LaMgGaGe₂ in P3m1 / DFT-r2SCAN / DOS(EF) 0.032 per eV per atom
GeSiON₂ in P2₁ / DFT-r2SCAN / per-atom electron population of the occupied Ge(4s) states 0.7 / centre of gravity of the occupied Ge 4s states with respect to the top of the valence band -9.70 eV / per-atom electron population of the occupied Ge(4p) states 1.1 / centre of gravity of the occupied Ge 4p states with respect to the top of the valence band -4.59 eV / per-atom electron population of the occupied Si(3p) states 1.0 / centre of gravity of the occupied Si 3p states with respect to the top of the valence band -4.66 eV
Hf2Zr6Co3Au in C222 / DFT-r2SCAN / average Bader volume of Hf 18.4 Å^3 / average Bader volume of Zr 18.1 Å^3 / average Bader volume of Co 19.2 Å^3 / average Bader volume of Au 25.6 Å^3
TiCuZn in P-6m2 / DFT-r2SCAN / spectral width of the indefinite-permittivity range 0.00 eV / average interband contribution to Im(ε) in the 800–2500 nm range 44
GdV₂O₄ in C2 / r2SCAN+U / electron effective mass for density of states calculations 9.4 mₑ / effective density of states in the conduction band at 300 K 7.2e+20 per cm³ / energy separation to the next conduction band of the same spin 0.01 eV / valence-band hole effective mass 10 mₑ / valence-band density-of-states effective mass 13 mₑ / effective density of states at the valence band edge at 300 K 1.2e+21 per cm³
Ca2AgZn2 in C2/c / DFT-r2SCAN / Bader partial charge averaged over Ca sites 1.33 e / Bader partial charge averaged over Ag sites -1.16 e / Bader partial charge averaged over Zn sites -0.75 e
ScPd₂Au₈ in C2/m / DFT-r2SCAN / absorption cross section per unit volume of a small sphere in water from 400 to 700 nm 18 μm²/μm³ / absorption cross section per unit volume of a small sphere in water from 700 to 1350 nm 5.1 μm²/μm³
MgRuAl in I4mm, recoil-free γ-ray resonance absorption by ruthenium-99 / DFT-r2SCAN / Ru Mössbauer isomer shift with respect to ruthenium metal -0.43 mm/s / electric quadrupole interaction parameter eQV_zz for ruthenium 0.43 mm/s / main component Vzz of the EFG tensor at Ru 5.54 ×10²¹ V/m² / Ru-site field-gradient asymmetry parameter 0.00
CsScMo₂O₈ in P3̄m1 / DFT-r2SCAN / shear modulus μ 19.2 GPa / modulus of elasticity 47.3 GPa / Poisson coefficient 0.23 / ρ_calc 3.47 g/cm³ / bulk modulus under hydrostatic loading 23.2 GPa / A^U 1.3
Bi2SeSI2 in Pm / r2SCAN+rVV10 / Bader partial charge averaged over Bi sites 1.21 e / Bader partial charge averaged over Se sites -0.67 e / Bader partial charge averaged over S sites -0.84 e / Bader partial charge averaged over I sites -0.45 e
RbKGeBr₄ in I4mm / r2SCAN+SOC / VB spin splitting 0.00 meV / valence-band spin-splitting coefficient α 0.12 eV Å / conduction band spin-splitting energy 0.00 meV / linear spin-splitting coefficient of the conduction band 0.11 eV Å
RbAcMo₂O₈ in P4/nnc / DFT-r2SCAN / main component Vzz of the EFG tensor at Mo -4.89 ×10²¹ V/m² / Mo-site field-gradient asymmetry parameter 0.00 / absolute value of eQV_zz/h at the molybdenum nucleus 2.60 MHz / highest pure quadrupole resonance frequency of molybdenum 0.781 MHz / main component Vzz of the EFG tensor at O 2.28 ×10²¹ V/m² / O-site field-gradient asymmetry parameter 0.82
MnAl2Sb2(PO4)6 in P21/c / r2SCAN+U / conduction-band effective mass along b 0.55 mₑ / me* (5° from c*) 0.63 mₑ / electron effective mass at 5° from the a axis 1.8 mₑ
U4PdGa12 in Im-3m / DFT-r2SCAN / V/N 19 Å^3/atom
YTiGe in I4/mmm / DFT-r2SCAN / CIE L* 75 / CIELAB red-green coordinate a* -1 / yellowness (b*) 6 / CIE 1976 a,b chroma 6
BaMgPt in P4/nmm / DFT-r2SCAN / unscreened plasma frequency 3.21 eV / √⟨v_F²⟩ 6.29 ×10⁵ m/s / product of resistivity and mean free path 31.4 ×10⁻¹⁶ Ω m² / plasma frequency along the direction where it is lowest 2.43 eV / maximum plasma frequency 3.54 eV / ρ × λ (best axis) 26.7 ×10⁻¹⁶ Ω m²
Y₂Cu₃Ga in Imm2 / DFT-r2SCAN / V/N 19 Å^3/atom
Ba2Ga3Al in Cm / DFT-r2SCAN / imaginary dielectric function ε2 (interband only) at 3 eV 20 / imaginary dielectric function ε2 (interband only) at 5 eV 4.2
MgNiO2 in P4/mmm / r2SCAN+U / shear modulus μ 124 GPa / modulus of elasticity 305 GPa / Poisson coefficient 0.23 / ρ_calc 5.20 g/cm³ / bulk modulus under hydrostatic loading 189 GPa / A^U 0.00
CaCoGa2 in R-3m / DFT-r2SCAN / N_3d(EF) of Ca in states/(eV·Ca atom) 0.24 / N_3d(EF) of Co in states/(eV·Co atom) 0.60 / N_4s(EF) of Ga in states/(eV·Ga atom) 0.020 / N_4p(EF) of Ga in states/(eV·Ga atom) 0.23
La₂RuCu₃Ga₄ in P4̄m2 / DFT-r2SCAN / N_5d(EF) of La in states/(eV·La atom) 0.79 / N_4f(EF) of La in states/(eV·La atom) 0.073 / N_4d(EF) of Ru in states/(eV·Ru atom) 0.81 / N_3d(EF) of Cu in states/(eV·Cu atom) 0.12 / N_4s(EF) of Ga in states/(eV·Ga atom) 0.041 / N_4p(EF) of Ga in states/(eV·Ga atom) 0.41
Mg3IrAg in Cmcm / DFT-r2SCAN / V/N 17 Å^3/atom
C14H13BClF2N3O in P-1 / r2SCAN+rVV10 / E above hull 240 meV/atom / atomization energy per atom 5.08 eV/atom / ρ_calc 1.64 g/cm³
Ca2CoRhN2 in Pmmm / DFT-r2SCAN / main component Vzz of the EFG tensor at Ca 1.75 ×10²¹ V/m² / Ca-site field-gradient asymmetry parameter 0.58 / absolute value of eQV_zz/h at the calcium nucleus 1.72 MHz / highest pure quadrupole resonance frequency of calcium 0.356 MHz / main component Vzz of the EFG tensor at Co -1.74 ×10²¹ V/m² / Co-site field-gradient asymmetry parameter 0.19